Computed values

Crystal  Symmetry  Case  Functional  Result
Ba4MgRh2Cu  P-6m2  -  r²SCAN+rVV10  minimum magnesium–rhodium bond distance d_min 2.57 angstrom; minimum rhodium–copper bond distance d_min 2.57 angstrom; minimum barium–rhodium bond distance d_min 3.25 angstrom; minimum barium–magnesium bond distance d_min 3.41 angstrom
TlGa4I5  Immm  -  r²SCAN+rVV10  electric field gradient Vzz at Tl -6.59 ×10²¹ V/m²; η of the EFG at Tl 0.51
Cu10Ge3  P63/m, hexagonal  -  r²SCAN  bare conduction-electron plasma energy Ep 5.61 eV; minimum unscreened ħω_p over polarizations 5.36 eV; energy of the lowest plasmon mode 14.62 eV; −Re(ε)/Im(ε) at a wavelength of 633 nm 0.61; solar absorptivity of the opaque material 33 %; visible transmittance T_vis at a film thickness of 10 nm 24 %
C15H20Cl2N2Ru  P-1, triclinic  -  r²SCAN+rVV10  minimum hydrogen–carbon bond distance d_min 1.08 angstrom; C–C nearest-neighbor distance 1.35 angstrom; minimum nitrogen–carbon bond distance d_min 1.36 angstrom; minimum ruthenium–carbon bond distance d_min 2.06 angstrom; minimum hydrogen–chlorine bond distance d_min 2.34 angstrom; minimum ruthenium–chlorine bond distance d_min 2.43 angstrom
Bi2LaPd7  I4/mmm, tetragonal  -  r²SCAN  absorption cross section per unit volume of a small sphere in water from 400 to 700 nm 15 μm²/μm³; absorption cross section per unit volume of a small sphere in water from 700 to 1350 nm 6.0 μm²/μm³
Br2Ge2O  C2/m, monoclinic  -  r²SCAN + SOC  valence-band spin-splitting energy 0.00 meV; valence-band spin-splitting coefficient α 0.00 eV Å; spin-splitting energy ΔE (CB) 0.00 meV; spin-splitting parameter α of the conduction band 0.00 eV Å
C2O4Zn  P21/c, monoclinic  -  r²SCAN  hole effective mass at 2° from the a axis 0.73 m0; b-axis hole effective mass 3.3 m0; m* of holes at 2° from the normal to (001) 3.5 m0
Eu6RuO12  R-3  151Eu Mössbauer spectrum  r²SCAN  Eu isomer shift relative to EuF3 2.1 mm/s